Calculated properties

Compound, Space group, System, Functional, ΔE_sub [eV]
K3TaSeTe3, R3m, "antimony atom occupying a tellurium lattice site (Sb_Te), 1 in every 12 substituted", DFT (PBEsol), 2.05